[WC] ordered CdS0.5Se0.5 (P4/mmm) (remark: doubtful): electronic density of states near the Fermi level (within about 0.2 eV) = 0.122 states/eV per atom